Task: estimate the PBEsol, with HSE06's band energies result for chalcopyrite-type LiPN₂.
Answer: electron weighted mobility μw (mobility × DOS mass^(3/2)) 89 cm² V⁻¹ s⁻¹ and electron mobility μn parallel to c (tetragonal, trigonal or hexagonal symmetry) 320 cm² V⁻¹ s⁻¹

Task: estimate the PBEsol, with HSE06's band energies result for MgZn3Te4 in I-42m.
Answer: electron weighted mobility μw (mobility × DOS mass^(3/2)) 44 cm² V⁻¹ s⁻¹ and electron mobility along the c axis 830 cm² V⁻¹ s⁻¹

Task: estimate the PBEsol, with HSE06's band energies result for tetragonal CaLi₂SiO₄ in No. 121.
Answer: electron weighted mobility μw (mobility × DOS mass^(3/2)) 18 cm² V⁻¹ s⁻¹ and electron mobility μn parallel to c (tetragonal, trigonal or hexagonal symmetry) 48 cm² V⁻¹ s⁻¹

Task: estimate the PBEsol, with HSE06's band energies result for trigonal GaSiO₃ in No. 162.
Answer: electron weighted mobility μw (mobility × DOS mass^(3/2)) 42 cm² V⁻¹ s⁻¹ and electron mobility along the c axis 200 cm² V⁻¹ s⁻¹